- Tl9Tb [No. 65]: r²SCAN cell volume per atom 28.7 Å^3/atom
- PdV2 [No. 69], wavelength: 633, thickness: 10: PBEsol, from the optical spectrum plasma frequency of the Drude term 4.98 eV
- Zn4Al4Mo3O16 [P63mc]: r2SCAN with independent particles and HSE06's gap, where absorption reaches 1 per μm optical absorption edge taken at α = 1 μm⁻¹ 3.02 eV
- NbCsB2O6 [No. 31]: r²SCAN calculated Eg (direct) 3.99 eV